Simulation summary

According to r²SCAN, a free-standing 2D crystal of arsenic (As) has an E_vac − E_VBM of 5.0 eV.

According to GGA-PBEsol, a free-standing 2D crystal of MoTeSe (remark: doubtful) has an E_vac − E_VBM of 4.9 eV.

According to LDA+SOC, a free-standing 2D crystal of Ge2SeTe has an E_vac − E_VBM of 4.5 eV.

According to GGA-PBEsol, a free-standing 2D crystal of SnGeBi4Te8 (remark: doubtful) has an E_vac − E_VBM of 5.0 eV.

According to revPBE, a free-standing 2D crystal of HfZrS2Se2 has an E_vac − E_VBM of 5.8 eV.

According to HSE06@PBE, a free-standing 2D crystal of indium monobromide (InBr) has an E_vac − E_VBM of 5.5 eV.

At the GGA-PBEsol level, a free-standing 2D crystal of SnSSe (+2.4% biaxial strain in its plane) (remark: doubtful) shows an E_vac − E_VBM of 6.3 eV.

At the HSEsol level, a free-standing 2D crystal of MnTiCl6 (+2.4% biaxial strain in its plane) shows an E_vac − E_VBM of 7.8 eV.

At the HSE level, a free-standing 2D crystal of Ge2SSe shows an E_vac − E_VBM of 4.5 eV.

At the GGA-PBE level, a free-standing 2D crystal of cadmium diiodide (CdI2) (+4% biaxial strain in its plane) shows an E_vac − E_VBM of 6.6 eV.

According to GGA-PBEsol, a sheet of PtS2 has an E_vac − E_VBM of 6.3 eV.

At the WC level, a free-standing 2D crystal of Hf3S4Se2 (+1.5% biaxial strain in its plane) (remark: doubtful) shows an E_vac − E_VBM of 6.0 eV.

At the GGA-PBEsol level, a sheet of Hf2ZrS6 shows an E_vac − E_VBM of 6.3 eV.

According to HSE06@PBE, a free-standing 2D crystal of diantimony trisulfide (Sb2S3) (+1.2% uniaxial strain along a shortest lattice vector) has an E_vac − E_VBM of 6.1 eV.

According to optB86b-vdW, a sheet of ZrSe3 has an E_vac − E_VBM of 5.4 eV.

According to PBE0@PBE, a free-standing 2D crystal of SnPtSe4 (+2.4% uniaxial strain in its plane, at right angles to a shortest lattice vector) has an E_vac − E_VBM of 6.4 eV.